First-principles data

According to RPBE on rescaled rev-vdW-DF2 geometries, atomic oxygen incorporated interstitially just below the (111)-oriented Rh surface (least strongly bound atom of the O adlayer (10.6 nm⁻², 6 per cell), lowest-energy site at a depth of up to 2.15 Å, other adatoms remaining on the surface) (remark: the same calculation in rev-vdW-DF2 missed its lab check on pure metals) has an energy relative to O on the surface of 1.67 eV.
According to HSE06, CH substituting for Te in freestanding single-layer GaTe (remark: such sites, shapes and spins missed their lab check) has a net spin moment (charge 0) of 1 μB and a net spin moment (charge -1) of 0.0 μB.
According to ωB97M-V/SMD//B3LYP-D4, F⁻-mediated splitting of SiHF2-GeH3 (SiGe model cluster) at its Si–Ge bond under aqueous conditions (3 additional explicit water molecules, 1 M etchant, associative mechanism) (remark: this method missed its lab check) has an electronic energy of the reactant complex relative to the separated reactants of -23.5 kJ/mol, an electronic energy of the first intermediate relative to the separated reactants (adduct) of -82.3 kJ/mol, an electronic energy of the second transition state relative to the separated reactants (Si-O forms) of -57.5 kJ/mol, an electronic energy of the second intermediate relative to the separated reactants (adduct) of -59.9 kJ/mol, an electronic energy of the third transition state relative to the separated reactants (Si-Ge breaks) of -43.7 kJ/mol and an electronic energy of the third intermediate relative to the separated reactants (with the bond broken and a new group on the center) of -55.0 kJ/mol.
According to r2SCAN+rVV10, w-ZnO containing uncompensated V_O at 6.25% of the O sites (monodomain state, Zn48O45 cell at its equilibrium lattice parameters) (remark: not checked against measurements) has an elastic constant C11 of 199 GPa, an elastic constant C12 of 117 GPa, an elastic constant C13 of 100 GPa, an elastic constant C33 of 203 GPa and an elastic constant C44 of 39 GPa.
According to HSE06 on r2SCAN+rVV10 geometries, polar orthorhombic HfO2 with Ce substituting for 12.5% of the cations (0 GPa, one Hf28Ce4O64 quasirandom supercell, spatially uniform +P to −P switching, tetragonal pathway) (remark: not checked against measurements) has a switching barrier of 56.5 meV per formula unit.
At the CCSD(T)//PBE0-D3(BJ) level, the gas-phase reaction MoCpEt(CO)3 → MoCpH(CO)3 + C2H4 (remark: not checked against measurements) shows a reaction enthalpy at 298 K of 50.7 kJ/mol.
According to r²SCAN, the Cu adatom on Al/Cu-terminated D513 Cu2Al3(10-10) (unreconstructed surface, lowest-energy termination) (remark: this method missed its lab check on pure metals' adatoms; its lowest form is Cu on Al's site plus Al adatom; a lower form of the defect may exist; this ideal face wouldn't be stable in equilibrium) has a migration barrier (along [010]) of 0.93 eV, an activation energy of diffusion, formation plus migration (along [010], stoichiometric crystal at 300 °C) of 1.33 eV, a migration barrier counted from the lowest metastable state on its path (along [010]) of 0.55 eV, a migration barrier (across [010]) of 0.77 eV, an activation energy of diffusion, formation plus migration (across [010], stoichiometric crystal at 300 °C) of 1.17 eV and a migration barrier counted from the lowest metastable state on its path (across [010]) of 0.39 eV.
At the r2SCAN+rVV10//rev-vdW-DF2 level, the dissociation of adsorbed CCHCCH2O into adsorbed CCHCCHO and H on Ru(10-11) (remark: not checked against measurements) shows a reaction energy (each species adsorbed separately) of -0.41 eV.
At the r²SCAN level, a free-standing (001) slab, 1.95 nm thick, of tungsten disilicide [#139] (slab of 15 atomic layers cleaved to leave Si 1.29 Å above the underlying W plane on each face) (remark: this method missed its lab check on elements' work functions) shows a work function of 4.60 eV.
At the LAK + Boltzmann transport level, bcc W(100) roughened by 0.75 monolayer of its own atoms on random lattice sites (averaged over 2 configurations, surface cell area 161 Å²) (remark: the same calculation in r2SCAN missed its lab check; the bare face reconstructs in this cell) shows a diffuseness 1 - p of electron scattering (share of drift momentum lost, 0 if specular) of 0.760 and an added resistivity times thickness per surface of a thick film of 17.42 μΩ cm nm.
According to r2SCAN with spin–orbit coupling, NbPd2 [Immm] (remark: not checked against measurements) has an electron-phonon coupling constant λ of 0.403, a transport electron-phonon coupling constant λ_tr (along a) of 0.520, a transport electron-phonon coupling constant λ_tr (along b) of 0.366, a transport electron-phonon coupling constant λ_tr (along c) of 0.383 and a logarithmic average phonon energy ω_log of 16.2 meV.
According to r²SCAN, wurtzite Al0.67Sc0.33N with In on 4.17% of the cation sites (stress-free, one quasi-random Al30Sc16In2N48 cell, uniform polarization reversal through the layered hexagonal structure) (remark: the same calculation in r2SCAN+rVV10 missed its lab check; real films switch at far lower fields) has an intrinsic coercive field from the path's steepest slope (forward) of 14.3 MV/cm and an intrinsic coercive field from the path's steepest slope (backward) of 14.7 MV/cm.
At the r²SCAN level, layered hexagonal (held flat) GaN with Sc on 4.17% of the cation sites (stress-free, one quasi-random Ga46Sc2N48 cell) shows a lattice constant a of 3.320 Å and a lattice constant c of 4.723 Å.
According to PBE0-D3(BJ)//ωB97X-D3(BJ), gaseous BH(NH2) (name: amidohydridoboron) (remark: not checked against measurements; more diffuse functions might bind the anion more; the ion is at best metastable) has an adiabatic electron affinity of -0.28 eV and an anion vertical detachment energy of -0.05 eV.
At the CCSD(T)//ωB97X-D3(BJ) level, the gas-phase dissociative ionization e⁻ + TeCl3 → TeCl2⁺ + Cl + 2 e⁻ (remark: not checked against measurements) shows a thermochemical threshold energy at 0 K of 10.32 eV.
According to ωB97M-V/C-PCM//B3LYP-D4 with no outer waters, the aqueous equilibrium [SiO(C6H4O2)(OH)2]²⁻ + C6H6O2 ⇌ [Si(C6H4O2)2(OH)2]²⁻ + H2O (ligand, in any protonation state: catecholate) (remark: not checked against measurements, and ωB97M-V/SMD's mean absolute error on binding constants is 8.1 log units) has a log10 of the equilibrium constant at 25 °C of 13.4.
According to HSE06 on r2SCAN geometries, an O atom (bonded to 3 Ga; 3.16 Å from the defect) at interstitial H (charge +1; as a hydroxyl; nearest metals Ga at 2.3 Å, Ga at 2.4 Å, Ga at 2.5 Å, Ga at 2.8 Å and Ga at 3.4 Å) in amorphous In-Ga oxide (In:Ga = 1:5) (remark: such values missed their lab check; a learned potential made the glass; includes a lasting rearrangement of the glass) has a quadrupole coupling C_Q of ¹⁷O of 6.02 MHz.
According to PBE0-D3(BJ)/SMD//B3LYP-D4, Ga-Sb bond breaking by HF(aq) in GaSb modeled as a GaCl2(H2O)-SbH2 cluster (3 added explicit waters, c(etchant) = 1 mol/L, via initial addition of the new group to the metal) (remark: this method missed its lab check; the change with temperature is unreliable; the metal has fewer neighbors than in many solids, so may react far more easily than its film; the metal may hold too few waters; ωB97M-V's barriers on metals are below measured ones) has a log10 of the Eyring rate per bond in s⁻¹ (80 °C, 1 mol/L of etchant) of 1.0.
At the scalar-relativistic MP2 level, a two-atom system of uncharged S and In in free space (lowest-energy electronic solution found, vs. two non-interacting atoms) (remark: not checked against measurements) shows an interaction energy (1.3 Å apart) of 31.98 eV, an interaction energy (1.4 Å apart) of 20.07 eV, an interaction energy (1.5 Å apart) of 11.86 eV, an interaction energy (1.6 Å apart) of 6.227 eV, an interaction energy (1.8 Å apart) of -0.038 eV and an interaction energy (2 Å apart) of -2.512 eV.
At the r2SCAN ΔSCF on r2SCAN+rVV10 geometries level, an Al atom (in C2H6Al; bonded to 2 C, and to 2 N of the surface) of reacted AlMe3 (split into C2H6Al (on Al and N) and CH3 (on Al)) on bare AlN(10-10) (coverage 1.08 per nm²) (remark: not checked against measurements; other products may be lower) shows a core-level Al 2p3/2 binding-energy shift (relative to Al bonded to 3 C in gaseous AlMe3) of -0.77 eV, an initial-state part of the Al 2p3/2 shift (relative to Al bonded to 3 C in gaseous AlMe3) of 0.91 eV and a final-state (screening) part of the Al 2p3/2 shift (relative to Al bonded to 3 C in gaseous AlMe3) of -1.68 eV.
According to rev-vdW-DF2//r2SCAN+rVV10, the reaction Ru(dmbd)(CO)2* + H2 → Ru(dmbd)(CO)(H2)* + CO on amorphous HfO2 with 6.7 OH per nm², carrying the product of Ru(dmbd)(CO)3 → Ru(dmbd)(CO)2* + CO (1.19 nm² cell) (remark: not checked against measurements; a higher saddle may lie on the way; one patch of a glass that a learned potential made; the ligand could probably leave far faster unaided; the precursor's own reaction is doubtful; the saddle covers only part of the step) has an activation barrier (from the adsorbed state) of 1.48 eV and a transition-state energy (relative to the separated reactants) of 1.41 eV.
At the HSE06 ΔSCF on r2SCAN geometries level, a Ga atom (neighbours O at 1.81, 1.86 and 1.88 Å; H at 1.58 Å; nearest metal Ga at 3.17 Å; 1.58 Å from the defect) at an O vacancy holding one H (charge +1; as H on metal; the missing O was bonded to 1 In, 1 Ga and 1 Zn; nearest metals Ga at 1.8 Å, Zn at 2.1 Å, In at 2.4 Å, Zn at 3.0 Å and Ga at 3.5 Å) in amorphous InGaZnO4 (remark: not checked against measurements; a learned potential made the glass; includes a lasting rearrangement of the glass; without the cell's charged background, about 0.2 eV higher per unit of positive charge) shows a core-level Ga 2p binding-energy shift (relative to its element's mean in the defect-free film) of 0.35 eV.
According to r²SCAN, the fcc Cu(111)/CsCl-type OsAl(110) interface (listed bottom to top, common cell with 12:5 surface unit cells, peak strain 1.7%, successive crystals' close-packed directions rotated 5°) (remark: this method missed its lab check; an idealized interface; it has moments that may be an artifact) has a work of adhesion (between the lower Cu and the upper OsAl) of 3.47 J/m².
At the r2SCAN molecular dynamics level, one impact of a neutral 6.8 eV Xe atom on clean Pt(111) (impact at 45° to the surface normal on a slab at 0 K, incoming line at perpendicular distances of 0.44 and 1.89 Å from two uppermost Pt atoms, depth positive below the highest host atom and negative above) (remark: one trajectory, not a mean) shows a kinetic energy of the projectile (at 130.1 fs) of 3.01 eV, a kinetic energy of the projectile (at 136.1 fs) of 2.72 eV, a kinetic energy of the projectile (at 194.8 fs) of 3.60 eV, a kinetic energy of the projectile (at 222.9 fs) of 3.65 eV, a kinetic energy of the projectile (at 251 fs) of 3.65 eV and a kinetic energy of the projectile (at 307.3 fs) of 3.59 eV.
At the rev-vdW-DF2 level, the dissociation of adsorbed MoOCl2 into adsorbed MoCl2 and O on Mo(321) (remark: this method missed its lab check) shows an activation barrier from the adsorbed reactant of 0.38 eV.
At the scalar-relativistic Hartree-Fock level, a two-atom system of uncharged Be and Ar in free space (lowest-energy electronic solution found, vs. two non-interacting atoms) (remark: not checked against measurements) shows an interaction energy (0.3 Å apart) of 812.6 eV, an interaction energy (0.35 Å apart) of 571.2 eV, an interaction energy (0.4 Å apart) of 412.2 eV, an interaction energy (0.45 Å apart) of 305.7 eV, an interaction energy (0.5 Å apart) of 233.3 eV and an interaction energy (0.6 Å apart) of 147.2 eV.
According to PBEsol + Boltzmann transport with a constant relaxation time, BaIr2B2 [#139] (crystal structure from r2SCAN) (remark: the same calculation in r2SCAN missed its lab check on Hall coefficients for a constant mean free path) has an ordinary weak-field Hall coefficient at 295 K (negative if electron-like) (field along a) of -9.22 ×10⁻¹⁰ m³/C, an ordinary weak-field Hall coefficient at 295 K (negative if electron-like) (field along c) of 10.8 ×10⁻¹⁰ m³/C and an ordinary weak-field Hall coefficient at 295 K (negative if electron-like) (averaged over directions) of -2.56 ×10⁻¹⁰ m³/C.
According to HSE06 ΔSCF on r2SCAN+rVV10 geometries, a Cl atom (bonded to Al, and to Si of the surface) of intact adsorbed AlMe2Cl on unpassivated silicon (100) in the p(2×2) tilted-dimer structure (coverage = 0.85/nm2) (remark: not checked against measurements; partly dissociated, with a bond stretched by over 18%; at best metastable, as a reacted form is lower) has a core-level Cl 2p3/2 binding-energy shift (relative to Cl bonded to Al in gaseous AlMe2Cl) of -0.79 eV.
At the r2SCAN + Landauer transport level, Ru at the Σ9 (221)[1-10] symmetric tilt boundary in face-centred cubic Cu (substitutional at Cu site, 2.61 solute atoms/nm²) (remark: this method missed its lab check on pure metals' clean boundaries; the solute hardly binds there; the solute's site lies off the boundary plane; may not be converged) shows a specific resistance added to the clean boundary's of 0.358 fΩ m², a specific resistance of 0.608 fΩ m², a mean electron reflection probability of 40.9 % and a Landauer conductance per area of 0.6733 ×10¹⁵ S/m².
At the r2SCAN on r2SCAN+rVV10 geometries level, a free-standing ZrO2 slab (parent phase: polar orthorhombic Pca21, orientation: (111), cation layers: 5) (polar axis: c, adsorbed H2O: 3 per face, cell area: 46 Å²) (remark: not checked against measurements; sensitive to the arrangement of H) shows a vacuum level at the polarization's positive face minus that at its negative face of -1.73 eV.
According to HSE06 on r2SCAN geometries, a Ga atom (bonded to 4 O; 2.85 Å from the defect) at an O vacancy (charge +2; the missing O was bonded to 3 Ga; nearest metals Ga at 2.3 Å, Ga at 2.6 Å, Ga at 2.8 Å, Ga at 2.8 Å and Zn at 2.9 Å) in amorphous 1:3:2 indium-gallium-zinc oxide (remark: such values missed their lab check; a learned potential made the glass) has a quadrupole coupling C_Q of ⁷¹Ga of -18.7 MHz.
According to PBEsol on r2SCAN geometries, interstitial Nb in amorphous TiN (starting positions at the largest voids, after relaxation, mean over sites) (remark: not checked against measurements; a learned potential made the glass; the glass settled further at some sites) has a solution energy (against bulk Nb) of -0.58 eV.